Calculated properties

At the rev-vdW-DF2 level, the band of the bend of SiH bonded to Ge and two Si (2 modes per cell) at the reacting site before the step H* + H* → H2(g) (at the two atoms of one dimer (Si-H and Ge-H)) on (2×1)-reconstructed Si(001) with all other surface sites left bare (2.4 nm² cell) shows a harmonic wavenumber (intensity-weighted mean) of 595 cm-1.